Q: What does DFT-r2SCAN give for Nb3Rh [Pm-3n] (remark: without LO-TO splitting)?
A: The top zone-centre optical mode is 300 cm⁻¹.

Task: estimate the HISS result for ZrTa2C [Cmmm] (+2% biaxial strain in the (001) plane) (remark: without LO-TO splitting).
Answer: top zone-centre optical mode 768 cm⁻¹